Simulation summary

At the r2SCAN on HSE06 geometries level, the tungsten–silicon complex (WHf–SiHf) in monoclinic hafnium dioxide in P21/c (charge 0, spin 1, about C1 symmetry, nucleus: Si with 4 O at 1.65 to 1.72 Å, part of the defect, 3.65 Å from the atom with the most spin) shows a N↑ − N↓ in the atom's Voronoi cell of 0.008 electrons.
At the r2SCAN meta-GGA level, the (110) surface plane of SrO (strontium monoxide) in Fm-3m (16.4 Å slab, relaxed in the 1×1 cell, cut between atomic planes 1.82 Å apart, with Sr and O outermost on both sides, for the O atom 0.10 Å below the outermost atom) shows an outward relaxation relative to the bulk-terminated position of -0.21 Å, a lateral atomic relaxation from the bulk-truncated position of 0.00 Å, a QTAIM atomic charge of -1.53 e and a closest O-Sr contact of 2.404 Å.
At the HSE06 hybrid DFT level, gold at the gallium position (AuGa) in monoclinic gallia (on the Ga site with 6 O neighbours at a mean 2.00 Å, net spin 1 μB at charge -1 and 0 μB at charge -2) (remark: it has rearranged away from the named sites; a lower electronic state was found; one vibration describes it poorly; such values missed their lab check) shows a Huang–Rhys S of the final charge state -1 after a vertical transition at the geometry of charge state -2 of 110, an effective phonon energy ħΩ in charge state -1, along the -1/-2 configuration coordinate of 12 meV, a Huang–Rhys S of the final charge state -2 after a vertical transition at the geometry of charge state -1 of 130 and an effective phonon energy ħΩ in charge state -2, along the -1/-2 configuration coordinate of 13 meV.
According to r2SCAN+rVV10, the band of the torsion of OH bonded to Si (mixed with the motion of the slab's own bonds; skeletal bend at Si bonded to four O; one mode per cell) at the reacting site after the step O-H* + SiMe3(NEt2) → O-SiMe2(NEt2)* + CH4 on a-SiO2 (4.1 OH/nm²) (1.5 nm² cell) (remark: one small patch, and a learned potential made the glass; the product may have lower forms; less sure, as it couples to atoms that were held) has a fraction of the band's vibrational character from the assigned motion of 41 %.
At the r2SCAN meta-GGA level, a Zn atom (bonded to 4 O; 2.47 Å from the defect) at interstitial H (charge +1; as a hydroxyl; nearest metals Zn at 2.5 Å, Zn at 2.5 Å, Zn at 2.5 Å, Zn at 2.6 Å and Zn at 2.8 Å) in amorphous In-Ga-Zn oxide (In:Ga:Zn = 5:1:6) (remark: such values missed their lab check; a learned potential made the glass; includes a lasting rearrangement of the glass) shows a ⁶⁷Zn C_Q of 18.1 MHz and a ηQ of 0.54.
At the RPBE on r2SCAN geometries level, Y_W in a-W36Si14N50 (mean over sites) (remark: not checked against measurements; a learned potential made the glass) shows a substitution energy relative to bulk Y and bulk W of -1.92 eV.
According to HSE06 hybrid DFT, Cr migration by the interstitial mechanism in 4H-SiC in P63mc (path: the lowest for long-range travel within one plane, charge +1) (remark: a change of spin could lower the barrier; the supercell may bias an open shell's anisotropy; not checked against measurements) has a lowest principal value of the migration dipole tensor, P_saddle − ⟨P_ground⟩ with the ground state averaged over its orientations (positive when it dilates the lattice) of -1.6 eV, a second-largest eigenvalue of the migration dipole tensor P_sad − ⟨Pgs⟩, ground state averaged over its orientations, positive sign for dilation of 5.7 eV and a ΔP_max, largest principal elastic dipole of the transition state after subtracting the orientation-averaged ground-state dipole (positive for dilatation of the crystal) of 32.1 eV.
According to r2SCAN meta-GGA, an O atom (bonded to 2 In, 1 Ga and 1 Zn; to 2 In and 1 Ga without the defect; 2.43 Å from the defect) at an O vacancy with one H 2.9 Å away (charge -1; as H on metal; the missing O was bonded to 2 In, 1 Ga and 1 Zn; the metals nearest to the vacant site are In at 1.4 Å, Ga at 1.7 Å, In at 2.5 Å, Zn at 2.5 Å and In at 3.6 Å) in amorphous In-Ga-Zn-O (In:Ga:Zn = 3:1:1) (remark: not checked against measurements; a learned potential made the glass; metals trap two of the electrons, and in HSE06 such forms are almost never as stable as charge +1; without the cell's charged background, about 0.2 eV higher per unit of positive charge; with the core hole its sign may differ) has an initial-state O 1s binding energy relative to the average for oxygen in the defect-free film of 0.15 eV and a ΔEB(O 1s, initial state) with respect to the same site in the defect-free cell of 0.19 eV.
According to r2SCAN+rVV10//rev-vdW-DF2, the reaction H2O* + Cl* → HCl* + OH* on Al/Cu-terminated η2-CuAl(001) (axes b < c < a) (remark: the same calculation in rev-vdW-DF2 missed its lab check; a lower minimum lies just before the saddle) has an activation barrier from reactants adsorbed at infinite separation of 1.13 eV.
At the HISS level, near-interfacial V_O defect with one N atom added, a-SiO2 on a-InGaZnO4 (2.2 Å into the amorphous InGaZnO4 from interface 2) (remark: one site in one model; a metastable level in HSE06; includes a wider rearrangement of the stack; an unsure charge correction; the same calculation in HSE06 missed its lab check) shows an ε(+1/0) − E_VBM, a-InGaZnO4 of 1.74 eV.
At the transition-state theory on PBEsol level, an isolated Ni adatom on Rh(111) under 1.5% biaxial compressive strain (remark: not checked against measurements; functionals disagree on its spin; only a scale, as the barrier is under 3 kT) shows a single-path hopping rate in the most favourable direction at 400 °C of 1.8e+11 s⁻¹.
According to HSE06 (partly with r2SCAN force constants) + T-matrix and Boltzmann transport, sodium at the boron position (NaB) in c-boron monoarsenide (charge -2, Na relaxed off the site, like an interstitial beside a vacancy, no free-carrier scattering, 1e20 defects/cm³, 300 K, relaxation-time approximation) (remark: the same calculation in r2SCAN missed its lab check on dopants that give free carriers; from a small supercell, whose images affect the defect strongly; rough, as a distortion around the defect is nearly unstable) has a frequency below which phonons carry 50% of the heat of 1.5 THz and a phonon mean free path (MFP) at which cumulative κ reaches 50% of the total of 1300 nm.
According to transition-state theory on r2SCAN+rVV10, the reaction Ga(C2H5)3(g) → Ga(C2H5)2* + C2H5* (dissociative adsorption; Ga(C2H5)2 goes to the P atom and C2H5 to the Ga atom) at the two atoms of one dimer (bare Ga and bare P) on bare GaP (001) slab with a mixed-dimer 2×4 reconstruction (2.36 nm² cell) (remark: this method missed its lab check on barriers) has a log10 of the surface reaction rate constant in s⁻¹, starting from the adsorbed state, at 400 °C of 10.0, a log10 of the surface reaction rate constant in s⁻¹, starting from the adsorbed state, at 550 °C of 10.6 and a log10 of the surface reaction rate constant in s⁻¹, starting from the adsorbed state, at 700 °C of 11.0.
At the optB88-vdW//rev-vdW-DF2 level, the reaction Ti(CH3)2Cp2* → Ti(CH3)Cp2* + CH3* on Si-terminated C54-TiSi2(111) precovered with 13.2 H per nm² (1.82 nm² cell) (remark: the same calculation in rev-vdW-DF2 missed its lab check on clean surfaces' barriers; the surface itself rearranges; the layer rearranges into a lower form than its reference; the layer has a lower arrangement that the search missed; counts from the reactant's rearranged layer; the top may be too high, as its layer is in a higher form than the reactant's; the search may have missed a lower arrangement of the layer; may include a further rebuilding of the surface; only an estimate, as no saddle converged) shows an activation barrier relative to the adsorbed reactant of 0.96 eV.
At the HSE06 hybrid DFT level, yttrium at the germanium position (YGe) in alpha-quartz germanium oxide (charge +1, spin 1, about C1 symmetry, nucleus: Ge with 4 O at 1.73 to 1.78 Å, 1.78 Å from the atom with the most spin) (remark: a lower, rearranged state exists; the ground state is unsure; the isotropic part lacks core polarization) shows an a_iso(⁷³Ge) of 12.4 MHz and an anisotropic ⁷³Ge hyperfine coupling constant b (A∥ = a + 2b) of -0.25 MHz.
According to PBEsol on r2SCAN geometries, V on Al's site at the antiphase boundary on (112) in NiAl in Pm-3m (with a shift of 1/2[11-1]) (remark: not checked against measurements; the guest's magnetic state differs between sites; this method finds another magnetic state) has an E_seg at the site nearest the fault plane, negative for binding of -0.288 eV.
According to GGA-PBEsol, the band of the O-H stretch of OH bonded to Hf and two Zr (one mode per cell) at the reacting site after the step O-HfCl3* + H2O → O-HfCl2(OH)* + HCl (earlier: HfCl4 binds at O-H and loses Cl as HCl) on hydroxylated monoclinic ZrO2(-111), with 4.5 bridging OH per nm² (1.3 nm² cell) (remark: not checked against measurements; the product may have lower forms) has an IR band intensity per simulation cell (electric field along the surface normal) of 11 km/mol.
At the RPBE on r2SCAN geometries level, vacancy-mediated migration of tungsten in ZrSi2 (zirconium disilicide) in Cmcm (on Zr's site, paired with a vacancy of Zr, axes c < a < b) (remark: not checked against measurements; an upper bound; activation energies built on it missed their lab check) shows a migration energy along [100] of 4.53 eV, an upper estimate of the hopping barrier for two-dimensional migration within the (010) plane of 4.72 eV and a highest saddle-point energy for solute jumps, relative to the most stable solute–vacancy pair of 4.13 eV.
At the r2SCAN meta-GGA level, aluminum at the zinc position (AlZn) in zincblende zinc(II) sulfide shows a distance between Al and its nearest neighbor S in the +1 charge state of 2.27 Å and an off-center distance of the Al dopant, charge state +1 of 0.01 Å.
At the HSE06 on r2SCAN geometries level, heavily doped Si (Fd-3m) with V substituting for 1.56% of the host atoms (7.7×10²⁰ cm⁻³) (periodic array of neutral dopants, at the undoped r2SCAN lattice, no spin-orbit coupling) (remark: not checked against measurements; its carriers are neither clearly free nor bound; the valence band edge is ill-defined) shows an average energy of the majority-spin V d-derived valence-band level, referenced to the valence band maximum of -0.90 eV, a bottom of the majority-spin V d level in the valence band (above the valence band edge) of -1.04 eV, a maximum energy of the majority-spin V d level in the valence band, relative to the valence band maximum of -0.78 eV, an occupation of the V d state in the valence band, majority-spin channel of 100 % and a share on V of the majority-spin V d level in the valence band of 34 %.
At the DD-PBE0 on HSE06 geometries level, chromium at the aluminum position (CrAl) in 2H-aluminium nitride (charge 0, spin 3/2, about Cs symmetry, nucleus: Al with 4 N at 1.85 to 1.90 Å, 3.15 Å from the atom with the most spin, mean of 2 alike) shows a ²⁷Al quadrupolar coupling constant of 1.96 MHz and a N↑ − N↓ in the atom's Voronoi cell of 0.014 electrons.
At the PBE0-D3(BJ)/SMD//B3LYP-D4 level, the cleavage of the Sc–O bond by HF in water for the Sc(OH)2(H2O)-OSc(OH)2(H2O) cluster model of Sc2O3 (3 further explicit waters, etchant at 1 mol/L, a path on which the metal first binds the new group) (remark: this method missed its lab check; the change with temperature is unreliable; the metal has fewer neighbors than in many solids, so may react far more easily than its film; the metal may hold too few waters; ωB97M-V's barriers on metals are below measured ones; forms with a further bridge, which can be much lower, were left out) shows a log10(k_Eyring/s⁻¹) per bond at 80 °C with 1 mol/L etchant of 7.8.
According to DD-RSH-CAM, an interstitial manganese atom (Mn_{i}) in ordered Ga0.875Al0.125As in F-43m (an ordered alloy) (remark: a lower state may be missing; spin-orbit coupling matters here, and is left out; less sure for a partly filled d or f shell; this method missed its lab check) has a trap level Et − Ev (2+/+) of 1.43 eV and a trap depth Ec − Et (2+/+) of 0.27 eV.
According to RPBE//rev-vdW-DF2, SiF2N(CH3)2* dissociation into N(CH3)2* and SiF2* on the Si/Ti-terminated Ti5Si3(0001) surface (remark: the program warned about an electronic state; the barrier may be too low, as DFT didn't follow the whole path) has an activation barrier relative to the adsorbed reactant of 1.27 eV.